First-principles data

Crystal; System; Method; Remark; ETS − E_gas for permeation (TS: highest point of the easiest path through the glass, gas: free-gas reference state) [eV]; Diffusion energy barrier ΔE_diff (top of the easiest pathway through the glass, with the lowest-energy site as zero) [eV]
amorphous La2Si2O7; one N2 molecule, at one cell's bottleneck, centred 1.9 Å from the nearest atom of the undisturbed glass, closest contact N to O 2.39 Å; r2SCAN on r2SCAN+rVV10 geometries; "not checked against measurements; a learned potential made the glass; bonds of the glass change; what the saddle joins is unconfirmed; a lower path may be missing; the top is approximate, as no saddle converged"; 2.52; 1.91
amorphous As2Se3; one H2O molecule, at one cell's bottleneck, centred 2.07 Å from the nearest atom of the undisturbed glass, closest contact H to Se 2.15 Å; PBE0-D3(BJ) on r2SCAN+rVV10 geometries; "not checked against measurements; a learned potential made the glass; one of the path's saddles is unconfirmed, so the barrier may be too low; a lower path may be missing"; 0.43; 0.93
a-GeSe2; one CO2 molecule, at one cell's bottleneck, centred 1.75 Å from the nearest atom of the undisturbed glass, closest contact C to Se 2.99 Å; rev-vdW-DF2 on r2SCAN+rVV10 geometries; "not checked against measurements; a learned potential made the glass; counted from a lower form of the glass"; 0.90; 1.28
a-Y2O3; one Ar atom, at one cell's bottleneck, in a ring of 5 Y and 5 O atoms, centred 1.91 Å from the nearest atom of the undisturbed glass, closest contact Ar to O 2.38 Å; r2SCAN on r2SCAN+rVV10 geometries; "not checked against measurements; a learned potential made the glass; bonds of the glass change"; 3.29; 2.62